First-principles data

Formula & Symmetry & System & Method & Remark & Surface energy [J/m2] \\
\hline
(101) BaNiGe surface & P4/nmm, tetragonal & 11.3 Å slab & r²SCAN & - & 0.63 \\
(11$\bar{2}$0) AuAg$_{4}$In surface & P3m1, trigonal & 5.9 Å slab & PET-OMat-S (machine-learned potential) & - & 0.62 \\
Sc5Ru4Ga & P4/mmm & (110) surface, 9.1 Å film & MACE-MPA-0 (machine-learned potential) & - & 1.68 \\
TiNbRu3Al & Amm2 & (010) surface, 6.4 Å film & PBEsol & - & 2.73 \\
(100) FrAsSe$_{3}$ surface & P2$_{1}$, monoclinic & 14.8 Å slab & PBEsol & - & 0.28 \\
(001) Sr$_{4}$Ag surface & I4/m, tetragonal & 6.0 Å slab & r²SCAN & - & 0.50 \\
(100) ordered GaP$_{0.4}$Sb$_{0.6}$ surface & Imm2, orthorhombic & 4.1 Å slab & PET-OMat-S (machine-learned potential) & - & 0.39 \\
(010) Nb$_{2}$Co$_{3}$Ag surface & Ama2, orthorhombic & 8.3 Å slab & PBEsol & - & 2.31 \\
(010) Mg$_{2}$NiGa$_{3}$ surface & Cmcm, orthorhombic & 8.5 Å slab & LDA & doubtful: it includes the strain energy of another functional's geometry & 1.19 \\
(001) Ni$_{5}$GeAs$_{2}$ surface & Immm, orthorhombic & 11.2 Å slab & r²SCAN & - & 1.12 \\
(11$\bar{2}$0) Ga$_{4}$BAs$_{4}$Sb surface & R3m, rhombohedral & 7.9 Å slab & PBEsol & - & 0.45 \\
(100) Sc$_{5}$SnTe$_{5}$ surface & C2/m, monoclinic & 18.4 Å slab & r²SCAN & - & 1.02 \\
MgC2 & P42/mnm & (100) surface, 11.8 Å film & PBEsol & - & 1.17 \\
(010) Sc$_{3}$GeTe$_{2}$ surface & C2/c, monoclinic & 12.0 Å slab & HSE06 & doubtful: it includes the strain energy of another functional's geometry & 1.39 \\
(010) Mo$_{2}$AsS$_{2}$ surface & P2$_{1}$/m, monoclinic & 9.5 Å slab & HSE06 & doubtful: it includes the strain energy of another functional's geometry & 1.23 \\
(11$\bar{2}$0) CdZn$_{3}$Se$_{3}$Te surface & P3m1, trigonal & 10.3 Å slab & LDA & doubtful: it includes the strain energy of another functional's geometry & 0.29 \\
(10$\bar{1}$0) SrZn$_{2}$ surface & P6$_{3}$/mmc, hexagonal & 15.0 Å slab & MACE-MPA-0 (machine-learned potential) & - & 0.47 \\
PdAuAg4 & C2/m & (100) surface, 12.8 Å film & PET-OMat-S (machine-learned potential) & - & 0.90 \\
(110) HfZr$_{2}$CN$_{2}$ surface & I4/mmm, tetragonal & 11.4 Å slab & PET-OMat-S (machine-learned potential) & - & 1.30 \\
(110) Ta$_{3}$Ru$_{4}$Al surface & P4/mmm, tetragonal & 6.5 Å slab & PBEsol & - & 2.58 \\
(100) CuFeSb surface & P4/nmm, tetragonal & 7.7 Å slab & PBEsol & - & 1.32 \\
(100) ScNbSi surface & P4/nmm, tetragonal & 9.6 Å slab & optB86b-vdW & doubtful: it includes the strain energy of another functional's geometry & 2.20 \\
(100) BaMgAl$_{2}$Si surface & Imm2, orthorhombic & 9.0 Å slab & PBEsol & - & 0.78 \\
Li2SrGeS4 & I-42m & (100) surface, 6.5 Å film & PBEsol & - & 0.45 \\